First-principles data

compound, space group, functional, remark, result, experiment
InGaAlSb3, P3m1, PBEsol, -, "elastic modulus C44 22.80 GPa; νH 0.279; empirically predicted hardness HV 3.790 GPa; speed of sound (longitudinal, polycrystalline) 3.976 km/s; isotropic aggregate VS 2.201 km/s; Debye temperature from elastic constants 232.9 K", -
CdHgSSe, P3m1, PBEsol, doubtful, "elastic modulus C44 12.40 GPa; νH 0.381; speed of sound (longitudinal, polycrystalline) 3.379 km/s; isotropic aggregate VS 1.480 km/s; Debye temperature from elastic constants 166.2 K", -
BiRuO3, R3c, MACE-MPA-0 (machine-learned potential), -, elastic modulus C44 48.17 GPa, -
sodium (Na), Im-3m, r²SCAN, -, elastic modulus C44 6.24 GPa; νH 0.335, "C44 = 4.19 GPa (single crystal, 299 K, adiabatic), Poisson's ratio = 0.315"
ZrCoP, F-43m, r²SCAN, -, "elastic modulus C44 83.74 GPa; νH 0.281; speed of sound (longitudinal, polycrystalline) 6.767 km/s; isotropic aggregate VS 3.735 km/s; Debye temperature from elastic constants 499.7 K", -
Hg2ZnS3, P3m1, Stillinger-Weber (force field), -, "elastic modulus C44 23.45 GPa; νH 0.349; speed of sound (longitudinal, polycrystalline) 4.196 km/s; isotropic aggregate VS 2.018 km/s; Debye temperature from elastic constants 236.9 K", -
Hg3S2Se, P3m1, MACE-MPA-0+D3(BJ) (machine-learned potential), -, "elastic modulus C44 8.93 GPa; νH 0.398; speed of sound (longitudinal, polycrystalline) 2.957 km/s; isotropic aggregate VS 1.216 km/s; Debye temperature from elastic constants 136.1 K", -
ZrWC2, P-6m2, PET-OMat-S (machine-learned potential), -, "elastic modulus C44 73.79 GPa; νH 0.293; speed of sound (longitudinal, polycrystalline) 6.395 km/s; isotropic aggregate VS 3.458 km/s; Debye temperature from elastic constants 503.9 K", -